Within r2SCAN + SOC, ZnGa2Te2S2 (space group P1) is found to have a undoped conductivity over relaxation time (900 K) of 8.4e-05 ×10¹⁸ per Ω m s.